Computed values

Q: What does DFT (PBE) give for the (11-20) face of SnPdAuIn [P3m1] (8.4 Å thick) (remark: doubtful: it includes the strain energy of another functional's geometry)?
A: The E_surf is 0.76 J m⁻².

Task: estimate the DFT-LDA result for Sb substituting for Mn in MnS [R-3m] (1 in 14) (remark: doubtful: the moment doesn't fit the electron count, so bands are partly filled on this k-mesh).
Answer: total magnetization of the cell 4.113 μB and largest on-site spin moment 4.117 μB